| Crystal | Case | Functional | Change in outward dipole moment per cell from the initial surface to the transition state [e Å] | Hirshfeld atomic charge q(N) of the reacting atom at the TS [e] | Hirshfeld atomic charge q(H) of the reacting atom at the TS [e] | Δμz per cell (surface with adsorbed products − initial surface, z pointing out of the surface) [e Å] |
|---|---|---|---|---|---|---|
| Si(110), with one H on each top Si atom | etch step (*Si)(*SiH)2SiH + NH3(g) → (*Si)(*SiH)SiH(NH2) + *SiH2 (NH3 breaking the Si-Si chain bond), 1.25 nm² cell | r²SCAN+rVV10 | 0.33 | -0.17 | 0.02 | 0.06 |